First-principles data

HSE06@PBE predicts that the Cd3SSeTe (100) surface (Imm2) (4.4 Å film) has an ionization energy of 5.9 eV. r2SCAN+D3(BJ) predicts that a two-dimensional structure of monoclinic hafnium platinum sulfide (HfPtS$_{4}$) (P2/m) (2 layers) (remark: doubtful: the cells may differ in a second way, such as a distortion that only some of them made, so their differences needn't come from the stated change) has a cleavage energy of 0.3 J/m². DFT (PBE) predicts that monoclinic manganese aluminum antimonide (Mn$_{2}$AlSb) (P2$_{1}$) has a volume of 15 Å³ per atom. DFT (PBEsol) predicts that a two-dimensional structure of PtTa$_{2}$S$_{2}$Se$_{4}$ (remark: doubtful) has a work function of 5.3 eV.